Simulation summary

monoclinic hafnia [P2_1/c], tungsten-on-hafnium substitution complexed with a lanthanum-on-hafnium substitution, charge -2, spin 3/2, about C1 symmetry, nucleus: W with 6 O at 2.03 to 2.20 Å, part of the defect and with the most spin by PBEsol on HSE06 geometries (remark: transition-metal guests' couplings missed their lab check; the orbital term is left out, and may be large; the isotropic part lacks core polarization) => anisotropic ¹⁸³W hyperfine coupling constant b (A∥ = a + 2b) 2.23 MHz